First-principles data

The (110) surface of Fe3Pt2Pd (space group P4/mmm) (7.6 Å film) was studied in PET-OMat-S (machine-learned potential), where its surface energy equals 2.08 J/m². Hf4Ni7PdSn4 (space group P-43m) was studied in PBEsol, where its formation enthalpy equals -0.55 eV atom⁻¹. Sr₂Cu₃O₅ (strontium copper oxide) (space group Immm, No. 71) was studied in LDA, where its volume per atom equals 11.8 Å^3/atom. BaZnS₂O₈ (space group P-3, No. 147) was studied in HSE06, where its unit-cell edge length a equals 5.000 Å and its length of lattice vector c equals 7.601 Å. Within PBEsol, intermetallic TaMoFe₄ (space group F-43m, No. 216) is found to have a unit-cell edge length a of 6.624 Å. the Sr₂SnO₂S₂ (010) surface (space group C2/m, No. 12) (3.8 Å thick film) was studied in MACE-MPA-0 (machine-learned potential), where its surface energy equals 0.49 J/m². A (10-10) film of Zr6CuAs2 (about 13 Å thick (on the ordered crystal's own axes), with Nb for the outermost Zr) was studied in r2SCAN, where its theoretical band gap E_g equals 0.00 eV. Within HSEsol, the (110) surface of Cu2CdSiS2Te2 (space group Fmm2) (14.4 Å film) is found to have a VBM depth below vacuum of 5.63 eV. Within PBEsol+DMFT, the intermetallic Co₃CuAl₂ (11-20) surface (space group P3m1, No. 156) (3.9 Å thick film) is found to have a theoretical band gap E_g of 0.00 eV. Experiment gives SnO (P4/nmm) an electron affinity of 3.8 eV (printed film about 4 nm thick, UPS). A 2D form of α-SnO (thickness of 3 layers) was studied in rev-vdW-DF2, where its E_vac − E_CBM equals 3.82 eV. A neutral Nb vacancy (site 3 of 7) in Nb13W3 (space group Amm2) (32-atom cell) was studied in optPBE-vdW, where its electronic DOS in a window of about ±0.4 eV centered on the Fermi energy equals 1.141 states/eV per atom. Within r2SCAN, Al2Te3 (space group R-3) is found to have a volume per atom of 27.5 Å^3/atom. Within HSE06, a neutral interstitial H atom in La₃MnGaS₇ (lanthanum manganese gallium sulfide) (space group P6₃, No. 173) (24-atom simulation cell, with respect to the elemental phases) (remark: not the ground state; doubtful: it includes the strain energy of another functional's geometry) is found to have a defect formation energy of 2.16 eV. Within HSE06, the intermetallic Y₄Ag₂ZnAl (10-10) surface (space group R-3m, No. 166) (4.4 Å thick film) (remark: doubtful: it includes the strain energy of another functional's geometry) is found to have a surface energy of 1.20 J/m². Within r2SCAN, an As-for-Ge substitution (site 3 of 3) in Si₆Ge₅Sn (space group P-4m2, No. 115) (on 1 of 20 sublattice sites) is found to have a unit-cell edge length a of 3.981 Å, a length of lattice vector c of 16.81 Å, an average bond length at the dopant site (4 nearest neighbors) of 2.547 Å and a relative variation of the volume per atom of 0.025 %. Within MS-PBEl, intermetallic Nb₁₄VPt (space group P4/mmm, No. 123) is found to have an electronic DOS in a window of about ±0.4 eV centered on the Fermi energy of 1.077 states/eV per atom. OsRuFe₂P₄ (osmium ruthenium iron phosphide) (space group Pm, No. 6) was studied in r2SCAN, where its magnetization M equals 0.04 μ_B/atom. Within PBEsol+DMFT, intermetallic Cr₅Rh (space group P4/mmm, No. 123) is found to have a largest long-lived d-shell local moment in the paramagnetic state of 1.432 Bohr magnetons and an instantaneous d-shell moment (maximum over sites) of 2.525 Bohr magnetons. the intermetallic Au₂Sn₃ (0001) surface (space group P6₃/mmc, No. 194) (19.7 Å thick film) was studied in r²SCAN+rVV10 (remark: doubtful: it includes the strain energy of another functional's geometry), where its surface energy equals 0.71 J/m². Within OFR2, intermetallic Ca₂IrZn₆ (space group P-3m1, No. 164) (remark: doubtful: it includes the strain energy of another functional's geometry) is found to have a formation enthalpy of -0.31 eV atom⁻¹. Within r2SCAN, an O-for-N substitution (site 1 of 4) in ordered Sc₀.₈₇₅Al₀.₁₂₅N (space group Pmmm, No. 47) (on 1 of 16 sublattice sites) is found to have a unit-cell edge length a of 3.152 Å, a length of lattice vector b of 6.301 Å, a length of lattice vector c of 8.864 Å, an average bond length at the dopant site (6 nearest neighbors) of 2.276 Å and a relative variation of the volume per atom of -0.193 %. Within PBEsol, a (100) slab of BaPdAlSi₂ (barium palladium aluminum silicide) (space group I-4m2, No. 119) (6.4 Å thick film) is found to have a surface energy of 1.04 J/m². A neutral vacancy on the Au sublattice (12-fold site) in intermetallic MgAu₆ (space group P4/mmm, No. 123) (magnesium-rich, 28 atoms/cell) was studied in PBEsol, where its defect formation energy equals 0.32 eV. Within r²SCAN+rVV10+SOC, a Bi-for-As substitution in a sheet of Ni₅AsTe₂ (on 1 of 4 sublattice sites) is found to have an energy of substitution of 1.13 eV.